| crystal | case | method | remark | thermochemical threshold Eth(0 K) [eV] |
|---|---|---|---|---|
| gas-phase ion-pair formation e⁻ + Hnacnac → CH3NC(CH3)CHC(CH3)NH⁺ (rearranged) + CH3⁻ + e⁻ | parent molecule: N,N'-dimethyl-2,4-pentanediimine (enamine) | B2GP-PLYP-D3(BJ)//ωB97X-D3(BJ) | not checked against measurements | 7.80 |